Calculated properties

crystal & space group & case & theory & result \\
\hline
Zr2TiSnS8 & P2/m & - & LDA (VWN) & density of states within about 0.4 eV of the Fermi energy 0.153 states/eV per atom \\
Ga3B3N5As & P3m1 & at 1 GPa & rev-vdW-DF2 & density of states within about 0.4 eV of the Fermi energy 0.129 states/eV per atom \\
LuNi4P2 & P42/mnm & (100) in-plane biaxial strain of +1.5%, no out-of-plane cell relaxation & DFT (r2SCAN) & density of states within about 0.4 eV of the Fermi energy 0.685 states/eV per atom; strain energy 7.159 meV per atom; average of the two in-plane principal stresses (tension taken as positive) 5.968 GPa \\
MnCd3O4 & P4/mmm & - & revPBE & density of states within about 0.4 eV of the Fermi energy 0.059 states/eV per atom; largest atomic spin magnetic moment 4.574 μ_B \\
NbO2 & C2/m & - & AM05 & density of states within about 0.4 eV of the Fermi energy 0.295 states/eV per atom \\
BaPb3 & R-3m & -1.5% biaxial strain in the (0001) plane & DFT (r2SCAN) & density of states within about 0.4 eV of the Fermi energy 0.463 states/eV per atom; average of the two in-plane principal stresses (tension taken as positive) -1.018 GPa \\
MoSi7C8 & R3m & - & BLYP & density of states within about 0.4 eV of the Fermi energy 0.142 states/eV per atom \\
HfTiSi4 & P2/c & - & BLYP & density of states within about 0.4 eV of the Fermi energy 0.343 states/eV per atom \\
Si2CGe & P3m1 & (0001) in-plane biaxial strain of +1% & DFT (LDA) & density of states within about 0.4 eV of the Fermi energy 0.220 states/eV per atom \\
Hf2W5N7 & C2/m & - & r2SCAN+SOC & density of states within about 0.4 eV of the Fermi energy 0.349 states/eV per atom \\
TiSe2 & Pa-3 & external pressure of 2 GPa & DFT (r2SCAN) & density of states within about 0.4 eV of the Fermi energy 0.573 states/eV per atom \\
Ti2CN & Cm & - & DFT (r2SCAN) & density of states within about 0.4 eV of the Fermi energy 0.299 states/eV per atom \\